compound, case, method, remark, energy relative to the wurtzite phase [meV per formula unit]
vacancy-compensated Hf-doped rocksalt GaN (Hf on 6.25% and vacancies on 2.08% of all cation sites), "zero stress, one Ga₄₄Hf₃N₄₈ special quasirandom structure (SQS)", PBEsol, the same calculation in r2SCAN+rVV10 missed its lab check, 687.7
rock salt GaN with Ge on 18.8% of the cation sites and compensating vacancies on 6.25% of the cation sites, "stress-free, one quasi-random Ga36Ge9N48 cell", LDA, the same calculation in r2SCAN+rVV10 missed its lab check, 645.4
rock salt AlN with Zn on 6.25% of the cation sites and compensating vacancies on 2.08% of the N sites, "stress-free, one quasi-random Al45Zn3N47 cell", r2SCAN+rVV10, this method missed its lab check, 285.5
rock-salt GaN co-doped with 16.7 at.% Ca and 16.7 at.% Hf (cation basis), "zero stress, one Ga₃₂Ca₈Hf₈N₄₈ special quasirandom structure (SQS)", r2SCAN+rVV10, this method missed its lab check, 352.8